Simulation summary

a-InGaZnO (In:Ga:Zn = 4:1:1), O atom (bonded to 4 In; 3.00 Å from the defect) at an O vacancy with one H 2.5 Å away (charge -1; as H on metal; the missing O was bonded to 4 In; the metals nearest to the vacant site are In at 1.9 Å, In at 2.0 Å, In at 2.0 Å, In at 2.4 Å and In at 3.7 Å) by DFT-r2SCAN (remark: such values missed their lab check; a learned potential made the glass; the structure isn't a minimum in HSE06; it may ionize in a larger cell; metals trap two of the electrons, and in HSE06 such forms are almost never as stable as charge +1; includes a lasting rearrangement of the glass; the sign means little, as η is near 1) → ¹⁷O quadrupole coupling constant (C_Q) -2.30 MHz, asymmetry parameter of the nuclear quadrupole interaction 0.93
aqueous SiH(GeH₃)F-GeH₃ + OH⁻ reaction (Si–Ge cleavage, SiGe cluster model), 3 further explicit waters, etchant at 1 mol/L, associative path by r²SCAN-D4/SMD//B3LYP-D4 (remark: this method missed its lab check; ωB97M-V's barriers for Ge and SiGe are far above those from measured etch rates) → Gibbs free energy of activation ΔG‡ at 25 °C for the greatest climb from the reactants or any previously reached minimum 28.6 kJ mol⁻¹, log₁₀(k_TST/s⁻¹) per bond (25 °C, [etchant] = 1 M) 7.8